Y2Ga in I4/mmm; DFT-LDA; formation energy -0.42 eV atom⁻¹
hcp Ru in P63/mmc, -1% uniaxial strain along [1-100]; r²SCAN (remark: without LO-TO splitting); highest phonon wavenumber at q = 0 (without LO–TO splitting) 257 1/cm
TaTe4 in P4/mcc, +1.6% uniaxial strain along [001], other dimensions held; HSE; strain energy per atom 2.249 meV per atom; uniaxial stress σ (positive in tension) 1.555 GPa
cubic TiMo₂Ru in F-43m, #216, pressurized to 9 GPa; r²SCAN (remark: without LO-TO splitting); highest phonon wavenumber at q = 0 (without LO–TO splitting) 265 1/cm
triclinic TaAsP in P-1, #2; PET-MAD-S 1.6 (machine-learned potential); average volume per atom 17.0 Å³/atom
tetragonal BeHg₃S₄ in I-42m, #121, under biaxial strain of +1% in the (001) plane, other dimensions fixed; HSE; average nearest-neighbor distance 2.306 Å; shortest center-to-vertex distance in the Hg coordination polyhedron 2.566 Å; maximum first-shell bond length around mercury 2.596 Å
tetragonal AgCu₅ in P4/mmm, #123, pressurized to 20 GPa; r²SCAN; (V − V0)/V0 -9.841 %
Zr3S4Te2 in P-3m1, at 1.5 GPa; r2SCAN+rVV10; cell length a 3.740 Å; c lattice constant 18.13 Å; mass density 4.969 g/cm³; average nearest-neighbor distance 2.630 Å; shortest center-to-vertex distance in the Te coordination polyhedron 2.894 Å; maximum first-shell bond length around tellurium 2.894 Å
tetragonal Pd₅SiP in P4/mmm, #123; HSE; theoretical band gap 0.00 eV
Zn3TaVO8 in Cmc21; GGA-PBEsol; εs 13.2
tetragonal Al₂SiSe in I-42d, #122, in the Al₂SiTe lattice; PBEsol+D3(BJ); theoretical band gap 1.17 eV
BaNiSn3 in I4mm, -2% biaxial strain in the (001) plane; r²SCAN; average volume per atom 25.0 Å³/atom